GGA-PBEsol predicts that a (010)-oriented surface of HfZrO4 (HZO) in Pmmn (7.1 Å thick film) has an ionization energy of 5.85 eV.

GGA-PBE predicts that a Sb atom occupying a vanadium lattice site in VNbCN in R3m (x_Sb = 25%) has an electronic density of states near the Fermi level (within about 0.4 eV) of 0.434 states/eV per atom.

r2SCAN meta-GGA gives a Sb atom occupying a Si lattice site in Be2YNbSiGe in P3m1 (x_Sb = 11.1%) an electronic density of states near the Fermi level (within about 0.4 eV) of 0.237 states/eV per atom.

GGA-PBEsol gives a (010)-oriented surface of TiIrSi2 in P21/m (4.0 Å thick film) a mean NN distance of 2.487 angstrom, a slab thickness between the outermost nuclei of 2.619 angstrom and a smallest interatomic separation of 2.439 angstrom.

EAM (force field) predicts that Au6Ag in C2/m has an average volume per atom of 16.9 Å³ per atom.

PET-MAD-S 1.6+D3(BJ) (machine-learned potential) gives a sheet of In5GaSe6 in Cm (2-layer-thick film) an energy of cleavage of 0.30 J m-2.

PET-OMat-S (machine-learned potential) gives a (010)-oriented surface of D011 nickel trialuminide (11.1 Å thick film) a surface energy σ of 1.44 J m-2.

DFT-LDA gives a (110)-oriented surface of LiH (lithium hydride) in Fm-3m (8.5 Å thick film) a calculated E_g of 2.86 eV.

GGA-PBE gives a Nb atom occupying a Zr lattice site in t-zirconia (site fraction 1/8) a total magnetic moment per cell of 1 μ_B and a largest single-site spin moment (m_max) of 0.726 μ_B.

r2SCAN meta-GGA predicts that a (10-10)-oriented surface of Cd3Zn3TeS2Se3 in P31m (18.9 Å thick film) has a calculated E_g of 1.83 eV.

GGA-PBEsol gives RuPtRh2Ni2 in C2/m an electronic density of states near the Fermi level (within about 0.4 eV) of 1.576 states/eV per atom and an enthalpy of mixing ΔH_mix from the C2/m end members RuRh3Ni2 and RuPt3Ni2 of -6.881 meV/atom.

GGA-PBE gives a (111) film of Al (aluminum) (roughly 12 Å in thickness, outermost Al sites occupied by Sb) (remark: doubtful) an electronic density of states near the Fermi level (within about 0.2 eV) of 0.412 states/eV per atom.